DFT results

crystal  case  functional  remark  result
low-cristobalite SiO2 (101) facet terminated by single silanols at 4.9/nm²  surface O atom (bonded to Si, and to In of the adsorbate; 0.1 Å above the adsorbate-free surface's top heavy atom; one of 2 alike) beside reacted In(NMe2)3 (turned into C6H20InN3 (with H2 from the slab, on O)), surface concentration Γ = 0.61 nm⁻²  r²SCAN+rVV10  other products may be lower  interatomic distance between bonded O and Si atoms 1.59 Å; oxygen–indium bond distance to the adsorbate 2.10 Å
silicon (100) surface (2×1) whose dimers each carry one hydrogen atom and one OH group, with all the groups on the same side of the row  surface O atom (bonded to Si, and to Si of the adsorbate; level with the adsorbate-free surface's top heavy atom) beside the adsorbed product of the step O-H* + SiMe3(NMe2) → O-SiMe3* + HNMe2, surface concentration Γ = 0.85 nm⁻²  r²SCAN+rVV10  the product may have lower forms  interatomic distance between bonded O and Si atoms 1.64 Å; oxygen–silicon bond distance to the adsorbate 1.66 Å